When UPS(100) (P4/nmm, no. 129) (slab thickness = 5.6 Å) is calculated with PET-OMat-S (machine-learned potential), the specific surface energy is 1.2 J m⁻².
When Hf2NiSi2 (P4/mbm, no. 127) is calculated with HSE, the ΔHf is -0.8 eV per atom.
We ran EAM (force field) on TiTa2Mo (Immm, no. 71) and found that its K0 is 178 GPa.
When Hg at the Zn position (Hg_Zn) in ZrCuSiAs-type LaZnAsO (P4/nmm, no. 129) (1/8 substitution) is calculated with r2SCAN+D3(BJ)+SOC, the substitutional energy is 1.0 eV.